DFT results

When Be<sub>2</sub>Ge<sub>2</sub>As<sub>3</sub>P [C2, No. 5] is calculated with r2SCAN, the elastic constant C<sub>44</sub> is 74.9 GPa, the elastic constant C<sub>55</sub> is 56.6 GPa, the elastic constant C<sub>66</sub> is 73.9 GPa, the elastic constant C<sub>15</sub> is -13.0 GPa, the elastic constant C<sub>25</sub> is -0.4 GPa and the elastic constant C<sub>35</sub> is 13.7 GPa.

We ran r2SCAN on FeSi-type OsSi and found that its elastic constant C<sub>11</sub> is 268 GPa, its elastic constant C<sub>12</sub> is 202 GPa and its elastic constant C<sub>44</sub> is 166 GPa.

When Cu<sub>4</sub>ZrTe<sub>4</sub> [I-42m, No. 121] is calculated with r2SCAN+rVV10 and r2SCAN, the elastic constant C<sub>11</sub> is 87.1 GPa, the elastic constant C<sub>12</sub> is 42.4 GPa, the elastic constant C<sub>13</sub> is 46.1 GPa, the elastic constant C<sub>33</sub> is 97.2 GPa, the elastic constant C<sub>44</sub> is 32.4 GPa and the elastic constant C<sub>66</sub> is 39.6 GPa.

We ran r2SCAN+U and HSE06 on Ni2Fe3P6TeO24 [R3] and found that its elastic constant C<sub>11</sub> is 223 GPa, its elastic constant C<sub>12</sub> is 108 GPa, its elastic constant C<sub>13</sub> is 70.1 GPa, its elastic constant C<sub>33</sub> is 158 GPa, its elastic constant C<sub>44</sub> is 54.2 GPa and its elastic constant C<sub>14</sub> is 1.5 GPa.

When Mg<sub>3</sub>MoO<sub>6</sub> [R3, No. 146] is calculated with r2SCAN, the elastic constant C<sub>11</sub> is 280 GPa, the elastic constant C<sub>12</sub> is 111 GPa, the elastic constant C<sub>13</sub> is 80.3 GPa, the elastic constant C<sub>33</sub> is 259 GPa, the elastic constant C<sub>44</sub> is 70.9 GPa and the elastic constant C<sub>14</sub> is 16.3 GPa.

We ran r2SCAN on LaPtSbO<sub>6</sub> [P312, No. 149] and found that its elastic constant C<sub>11</sub> is 254 GPa, its elastic constant C<sub>12</sub> is 142 GPa, its elastic constant C<sub>13</sub> is 108 GPa, its elastic constant C<sub>33</sub> is 171 GPa, its elastic constant C<sub>44</sub> is 59.8 GPa and its elastic constant C<sub>15</sub> is 18.1 GPa.

When α-CdSO4 is calculated with r2SCAN, the elastic constant C<sub>44</sub> is 39.9 GPa, the elastic constant C<sub>55</sub> is 23.2 GPa and the elastic constant C<sub>66</sub> is 22.2 GPa.

We ran r2SCAN on CaSi<sub>7</sub>N<sub>10</sub> [Pc, No. 7] and found that its elastic constant C<sub>46</sub> is -9.0 GPa.

We ran r2SCAN on Ag<sub>2</sub>CdSiSe<sub>2</sub>S<sub>2</sub> [C2, No. 5] and found that its elastic constant C<sub>11</sub> is 74.5 GPa, its elastic constant C<sub>12</sub> is 48.5 GPa, its elastic constant C<sub>13</sub> is 44.6 GPa, its elastic constant C<sub>22</sub> is 69.5 GPa, its elastic constant C<sub>23</sub> is 50.6 GPa and its elastic constant C<sub>33</sub> is 77.1 GPa.

When Ag<sub>3</sub>NbSe<sub>4</sub> [P-43m, No. 215] is calculated with r2SCAN+rVV10 and r2SCAN, the elastic constant C<sub>11</sub> is 51.7 GPa, the elastic constant C<sub>12</sub> is 11.0 GPa and the elastic constant C<sub>44</sub> is 6.1 GPa.

When YBO<sub>2</sub>Se [Cmc2<sub>1</sub>, No. 36] is calculated with r2SCAN, the elastic constant C<sub>44</sub> is 47.0 GPa, the elastic constant C<sub>55</sub> is 19.1 GPa and the elastic constant C<sub>66</sub> is 0.8 GPa.

When CuIn<sub>3</sub>P<sub>2</sub>Te<sub>2</sub> [P-4m2, No. 115] is calculated with r2SCAN+rVV10 and r2SCAN, the elastic constant C<sub>11</sub> is 104 GPa, the elastic constant C<sub>12</sub> is 30.0 GPa, the elastic constant C<sub>13</sub> is 49.4 GPa, the elastic constant C<sub>33</sub> is 84.2 GPa, the elastic constant C<sub>44</sub> is 35.6 GPa and the elastic constant C<sub>66</sub> is 17.1 GPa.